First-principles data

rev-vdW-DF2//r²SCAN+rVV10 predicts that the reaction GeH4(g) → GeH3* + H* (dissociative adsorption; GeH3 goes to the Ge atom and H to the Si atom) at neighbouring atoms of two dimers in one row (bare Si and bare Ge) on clean Si(001)-2×1 (2.36 nm² cell) (remark: r2SCAN+rVV10 missed its lab check on barriers; a state with two lone dangling bonds may have a lower, spin-polarized form) has an E$_{a}$ from the adsorbed state of 0.49 eV, an energy of the transition state above the separated reactants of 0.09 eV, a reverse activation barrier E$_{a}$(rev) of 1.58 eV and an overall kinetic barrier (largest cumulative energy climb between any state and a later one) of 0.49 eV. PBE0-D3(BJ)//ωB97X-D3(BJ) predicts that the gas-phase dissociative ionization e⁻ + HfF2(NMe2)2 → HfF(NMe2)2 + F⁺ + 2 e⁻ (remark: not checked against measurements) has a thermochemical threshold E$_{th}$(0 K) of 24.21 eV.